First-principles data

HSE06 predicts that Lu11Y5O24 (P1) has a calculated least direct gap of 5.42 eV, a calculated band gap with spin-orbit coupling of 5.39 eV and a calculated least direct gap with spin-orbit coupling of 5.39 eV.
HSE06 gives Rb3AcU2Te6 (C2/m) a calculated least direct gap of 1.32 eV.
HSE06 gives C8H20Br4N2Pb (P21/c) a calculated least direct gap of 3.23 eV, a calculated band gap with spin-orbit coupling of 2.31 eV and a calculated least direct gap with spin-orbit coupling of 2.31 eV.
HSE06 predicts that Cs3NbTe2S2 (Fmm2) has a calculated least direct gap of 2.43 eV, a calculated band gap with spin-orbit coupling of 2.30 eV and a calculated least direct gap with spin-orbit coupling of 2.36 eV.
HSE06 predicts that C11H16N3O8P (P-1) has a calculated least direct gap of 2.97 eV and a calculated band gap with spin-orbit coupling of 2.97 eV.
HSE06 predicts that Ba2AmSbO6 (R-3) has a calculated least direct gap of 2.77 eV.
HSE06 predicts that Mo3S7Cl4 (P2_1/c) has a calculated least direct gap of 2.73 eV and a calculated band gap with spin-orbit coupling of 2.72 eV.
HSE06 gives BaSnS2 (Pm) a calculated least direct gap of 1.32 eV, a calculated band gap with spin-orbit coupling of 1.24 eV and a calculated least direct gap with spin-orbit coupling of 1.26 eV. When BaSnS2 (monoclinic, P21/c) is measured, the band gap is 2.4 eV.
r²SCAN+rVV10 gives RaSr3Br8 (I4/mmm) a calculated least direct gap of 4.69 eV and a calculated band gap with spin-orbit coupling of 4.67 eV.
HSE06 predicts that NaTlMnCl4 (P2_1/m) has a calculated least direct gap of 5.05 eV and a calculated band gap with spin-orbit coupling of 4.55 eV.
HSE06 gives MgH4C4O6 (I222) a calculated least direct gap of 6.46 eV and a calculated band gap with spin-orbit coupling of 6.22 eV.
HSE06 gives Na2InNpS4 (P2/m) a calculated least direct gap of 0.95 eV.